Calculations on vacancy-mediated Re diffusion in hafnium carbide (No. 225) (Hf-site substitutional–vacancy pair, vacancy also on the Hf site) with RPBE on r2SCAN geometries (remark: not checked against measurements; a lower path may be missing; activation energies built on it missed their lab check) yield an activation energy for migration in three dimensions of 5.19 eV and a highest saddle-point energy for solute jumps, relative to the most stable solute–vacancy pair of 5.12 eV.

With optB86b-vdW on r2SCAN geometries, we obtain for vacancy-mediated Sn diffusion in tantalum carbide (No. 225) (Ta-site substitutional–vacancy pair, vacancy also on the Ta site) (remark: not checked against measurements; activation energies built on it missed their lab check) an activation energy for migration in three dimensions of 5.24 eV and a highest saddle-point energy for solute jumps, relative to the most stable solute–vacancy pair of 1.91 eV.

With optB86b-vdW on r2SCAN geometries, we obtain for vacancy-mediated Rh diffusion in zirconium disilicide (No. 63) (on Si's site, paired with a Si vacancy, axes c < a < b) (remark: not checked against measurements; activation energies built on it missed their lab check) a migration barrier within the (010) plane of 1.37 eV, an upper limit on the migration energy for diffusion in all three dimensions of 2.14 eV and a highest saddle-point energy for solute jumps, relative to the most stable solute–vacancy pair of 1.40 eV.

With optB86b-vdW on r2SCAN geometries, we obtain for vacancy-mediated Pt diffusion in ruthenium monosilicide (No. 221) (Si-site substitutional–vacancy pair, vacancy also on the Si site) (remark: not checked against measurements; an upper bound; activation energies built on it missed their lab check) an activation energy for migration in three dimensions of 2.42 eV and a highest saddle-point energy for solute jumps, relative to the most stable solute–vacancy pair of 1.39 eV.

With RPBE, we obtain for in-plane migration of the substitutional Cl plus Al-site vacancy pair along the Σ3 (111)[11̄0] symmetric tilt boundary of IrAl with the CsCl structure (remark: not checked against measurements) an E_m along [11̄0] of 1.49 eV, an E_m along [112̄] of 1.49 eV, a lowest-direction migration energy relative to bulk of -0.67 eV and a migration barrier in the easiest direction minus the bulk's, plus the segregation energy of -0.81 eV.

Calculations on Auᵢ diffusion in dimolybdenum carbide (No. 60) (axes a < c < b) with optB86b-vdW on r2SCAN geometries (remark: not checked against measurements) yield an E_m along [001] of 0.68 eV, an upper-bound migration barrier for diffusion in the (010) plane of 2.17 eV, an upper limit on the migration energy for diffusion in all three dimensions of 2.45 eV and a dissolution energy of Au at the rate-limiting saddle point (reference: bulk gold) of 7.35 eV.

Calculations on vacancy-mediated Ag diffusion in niobium disilicide (No. 180) (Nb-site substitutional–vacancy pair, vacancy also on the Nb site) with RPBE on r2SCAN geometries (remark: not checked against measurements; an upper bound; activation energies built on it missed their lab check) yield an activation energy for migration in three dimensions of 4.54 eV and a highest saddle-point energy for solute jumps, relative to the most stable solute–vacancy pair of 3.24 eV.

Calculations on vacancy-mediated Mg diffusion on the Zn sublattice in cubic zinc sulfide (path: the lowest for long-range travel, charge -2) with DFT (PBEsol) (remark: not checked against measurements) yield an activation barrier for hopping of 1.27 eV.

With DFT (PBEsol), we obtain for Auᵢ diffusion in magnesium oxide (No. 225) (path: the lowest for long-range travel, charge +1) (remark: not checked against measurements) an activation barrier for hopping of 0.39 eV, a migration volume (positive if pressure raises the barrier) of 0.5 Å^3, a biaxial strain sensitivity of the activation energy for migration, (001) plane, tension positive, signed minimum over orientations of -30 meV/%, a strain derivative of the migration barrier for biaxial strain in the (001) plane (tensile positive), maximum over orientations of 40 meV/%, a minimum strain derivative of the migration barrier over orientations, uniaxial stress along [110] (tensile strain positive) of -16 meV/% and an upper limit over orientations of the slope of hopping barrier versus tensile strain, uniaxial loading along [110] of 38 meV/%.

Calculations on diffusion of the pair of substitutional Ag and a vacancy on Al sites along the Σ5 (310)[001] symmetric tilt grain boundary in L12 Al3Sc with DFT (PBEsol) (remark: not checked against measurements) yield an E_m along [001] of 1.15 eV, an E_m along [13̄0] of 2.45 eV, a lowest-direction migration energy relative to bulk of 0.01 eV and a migration barrier in the easiest direction minus the bulk's, plus the segregation energy of -1.48 eV.

With DFT (r2SCAN), we obtain for Cd migration by the vacancy mechanism in Ni2Al3 (P-3m1) (starting from Cd on Ni's site and a vacancy of Ni, whose lowest pair has Cd moved to Al's site) (remark: not checked against measurements; an upper bound; activation energies built on it missed their lab check) a migration barrier within the (001) plane of 2.55 eV, an upper limit on the migration energy for diffusion in all three dimensions of 3.01 eV and a highest saddle-point energy for solute jumps, relative to the most stable solute–vacancy pair of 2.02 eV.

Calculations on vacancy-mediated La diffusion in platinum dialuminide (No. 225) (Al-site substitutional–vacancy pair, vacancy also on the Al site) with PBEsol on r2SCAN geometries (remark: not checked against measurements; activation energies built on it missed their lab check) yield an activation energy for migration in three dimensions of 1.56 eV.

Calculations on Ni migration by the vacancy mechanism in OsAl (Pm-3m) (on Al's site, paired with a vacancy of Al) with PBEsol on r2SCAN geometries (remark: not checked against measurements; an upper bound; activation energies built on it missed their lab check) yield an activation energy for migration in three dimensions of 3.91 eV and a highest saddle-point energy for solute jumps, relative to the most stable solute–vacancy pair of 1.75 eV.

Calculations on Siᵢ diffusion in tantalum nitride (No. 189) with optB86b-vdW on r2SCAN geometries (remark: not checked against measurements; a lower path may be missing) yield an E_m along [001] of 3.21 eV, an upper limit on the migration energy for diffusion in all three dimensions of 3.45 eV and a migration barrier for purely interstitial diffusion, without occupying a host lattice site of 0.94 eV.

Calculations on diffusion of the B interstitial or interstitialcy along the Σ5 (310)[001] symmetric tilt grain boundary in diamond-cubic Si (charge state of the defect: +1) with DD-PBE0 (remark: not checked against measurements; no finite-size charge correction) yield an E_m along [001] of 0.81 eV, an E_m along [13̄0] of 0.75 eV and a lowest-direction migration energy relative to bulk of -0.07 eV.

With DFT (PBEsol), we obtain for Wᵢ diffusion in zircon-type ZrSiO₄ (path: the lowest for long-range travel along one line, charge +2) (remark: a change of spin could lower the barrier; not checked against measurements) an activation barrier for hopping of 1.06 eV and a migration volume (positive if pressure raises the barrier) of 2.9 Å^3.

Calculations on vacancy-mediated Y diffusion in dinickel silicide (No. 62) (replacing nickel, paired with a nickel vacancy, b the shortest and c the longest axis) with DFT (r2SCAN) (remark: not checked against measurements; an upper bound; activation energies built on it missed their lab check) yield an E_m along [100] of 1.66 eV, an upper limit on the migration energy for diffusion in all three dimensions of 1.89 eV and a highest saddle-point energy for solute jumps, relative to the most stable solute–vacancy pair of 1.06 eV.

With DFT (PBEsol), we obtain for diffusion of the pair of substitutional S and a vacancy on Ni sites along the (111) twin boundary in MnP-type NiSi (remark: not checked against measurements; a lower path may exist) an E_m along [11̄0] of 2.59 eV, an E_m in the plane, perpendicular to [11̄0] of 2.59 eV, a lowest-direction migration energy relative to bulk of 0.61 eV and a migration barrier in the easiest direction minus the bulk's, plus the segregation energy of -0.76 eV.

Calculations on Tiᵢ diffusion in zirconium carbide (No. 225) with optB86b-vdW on r2SCAN geometries (remark: not checked against measurements) yield an activation energy for migration in three dimensions of 1.62 eV and a dissolution energy of Ti at the rate-limiting saddle point (reference: bulk titanium) of 7.77 eV.

With hybrid DFT (HSE06), we obtain for Cᵢ diffusion in 3C-gallium phosphide (path: the lowest for long-range travel, charge +2) (remark: not checked against measurements) an activation barrier for hopping of 1.32 eV, a migration volume (positive if pressure raises the barrier) of 4.1 Å^3, a biaxial strain sensitivity of the activation energy for migration, (001) plane, tension positive, signed minimum over orientations of -72 meV/%, a strain derivative of the migration barrier for biaxial strain in the (001) plane (tensile positive), maximum over orientations of 68 meV/%, a minimum strain derivative of the migration barrier over orientations, uniaxial stress along [110] (tensile strain positive) of -66 meV/% and an upper limit over orientations of the slope of hopping barrier versus tensile strain, uniaxial loading along [110] of 66 meV/%.

Calculations on diffusion of the pair of substitutional P and a vacancy on Si sites along the (103)[010] symmetric tilt grain boundary in C11b MoSi2 with RPBE (remark: not checked against measurements) yield an E_m along [010] of 1.63 eV, an E_m along [3̄01] of 2.05 eV, a lowest-direction migration energy relative to bulk of 0.86 eV and a migration barrier in the easiest direction minus the bulk's, plus the segregation energy of -0.46 eV.

Calculations on diffusion of the interstitial F along the (112)[1-10] symmetric tilt grain boundary in θ-CuAl2 with RPBE (remark: not checked against measurements) yield an E_m along [11̄0] of 1.38 eV, an E_m along [111̄] of 1.25 eV, a lowest-direction migration energy relative to bulk of 0.98 eV and a migration barrier in the easiest direction minus the bulk's, plus the segregation energy of 0.70 eV.

Calculations on vacancy-mediated Re diffusion in niobium carbide (No. 225) (Nb-site substitutional–vacancy pair, vacancy also on the Nb site) with optB86b-vdW on r2SCAN geometries (remark: not checked against measurements; activation energies built on it missed their lab check) yield an activation energy for migration in three dimensions of 4.59 eV and a highest saddle-point energy for solute jumps, relative to the most stable solute–vacancy pair of 3.83 eV.

With DFT (r2SCAN), we obtain for diffusion of the interstitial C along the coincidence interface of tetragonal MoSi2(110) with Ti(0001) (4:9 coincidence cell, rotation angle 0.1°, Ti strained by 2.8% and 2.5%) (remark: this method missed its lab check; an idealized interface; the defect probably lies lower away from the interface) an E_m along [1̄11] of 1.36 eV, an E_m in the plane, perpendicular to [1̄11] of 1.36 eV, a lowest-direction migration energy relative to bulk of 0.84 eV and a migration barrier in the easiest direction minus the bulk's, plus the segregation energy of -4.40 eV.